Computed values

r²SCAN predicts that V₄AuC₂S (P6̄m2) has an electric field gradient (EFG) Vzz at gold nuclei of -18.6 ×10²¹ V/m², a gold electric field gradient (EFG) asymmetry parameter of 0.00, an Au NQCC (absolute value) of 246 MHz, a highest-frequency Au NQR line of 123 MHz and an electric field gradient (EFG) Vzz at carbon nuclei of 0.31 ×10²¹ V/m².
r2SCAN with HSE06 band edges gives a vacancy on the niobium sublattice in langasite-type Ca₃Al₃NbSi₂O₁₄ (in the growth that favours it most) a charge-state +3 formation energy (EF at the VB maximum) of 3.86 eV, a charge-state +2 formation energy (EF at the VB maximum) of 4.52 eV, a charge-state +1 formation energy (EF at the VB maximum) of 6.17 eV, a charge-state 0 formation energy (EF at the VB maximum) of 7.23 eV, a charge-state -1 formation energy (EF at the VB maximum) of 9.12 eV and a charge-state -2 formation energy (EF at the VB maximum) of 11.83 eV.
r2SCAN+rVV10 predicts that PtIrTe₆ (R3̄) has an electric field gradient (EFG) Vzz at platinum nuclei of -2.60 ×10²¹ V/m², a platinum electric field gradient (EFG) asymmetry parameter of 0.00, an electric field gradient (EFG) Vzz at iridium nuclei of -3.40 ×10²¹ V/m², an iridium electric field gradient (EFG) asymmetry parameter of 0.00, an Ir NQCC (absolute value) of 67.2 MHz and a highest-frequency Ir NQR line of 33.6 MHz.
r2SCAN+rVV10 predicts that P42/mnm IrO2(100) on I-42d SiO2(101) has an interface dipole barrier of -0.19 eV.
r²SCAN gives PbAu3O6 (C2/m) a N(EF) with SOC of 0.10 per eV per atom.
r2SCAN+rVV10 predicts that NaNpI₆ (R3̄) has an energy above the ground-state hull of 103 meV atom⁻¹.
r2SCAN+rVV10 with HSE06 band edges gives a vanadium substitutional on germanium in Hg₂GeO₄ (Fddd) (in equilibrium with the phases into which the crystal would decompose) a defect formation enthalpy with the Fermi energy at midgap of -0.72 eV.
r2SCAN with HSE06 band edges predicts that the HfC/InGaAs₂(001) interface (remark: this method failed a lab check: a barrier's change between two contacts on one III–V crystal; this method failed a lab check: a barrier's change between two nitrides or other such compounds on Si or Ge) has a Schottky barrier Φn of -0.46 eV and a Schottky barrier Φp of 0.98 eV.
r²SCAN gives VCo₆Si (P4/mmm) a Curie transition temperature of 768 K, a T_ord (mean field) of 1130 K, a TCW of -168 K, a magnon band width of 775 meV, a spin-wave stiffness coefficient of 501 meV Å² and an A_exch of 16 pJ/m.
r²SCAN gives SrAu₄Ge₂ (C2/m) an Au NQCC (absolute value) of 292 MHz and a highest-frequency Au NQR line of 147 MHz.
r2SCAN+SOC predicts that Sc₅Fe₂Au (I4/mcm) has a MAE/V of -2.32 MJ/m³ and a magnetocrystalline anisotropy (MCA) of -1.2 meV per magnetic atom.
r2SCAN+SOC gives Ni₅RuRh₆ (Cmmm) an orbital magnetic moment of ruthenium with spins along c of 0.002 μ_B and a m_orb(Ru) for M ∥ b of 0.028 μ_B.
r2SCAN+SOC predicts that holes in MgZn4Te5 (P3m1) has a (S²σ/τ)_max at room temperature subject to abs(S) ≥ 100 μV/K of 3.1 ×10¹⁰ W/(m K² s).
r2SCAN+SOC predicts that Ni₆PtCu₅ (Immm) has an orbital magnetic moment of platinum with spins along c of 0.077 μ_B and a m_orb(Pt) for M ∥ b of 0.070 μ_B.
HSE06 gives NiZr₆Cl₁₅ (Im3̄m) a calculated Eg of 0.3 eV.
r2SCAN shifted to the HSE06 gap predicts that Na₃GdF₇ (P1) has a principal refractive index at 589 nm (38° from a) of 1.41, a refractive index n at 39° from [010] (λ = 589 nm) of 1.44 and a refractive index at 589 nm nearly normal to the ab plane of 2.58.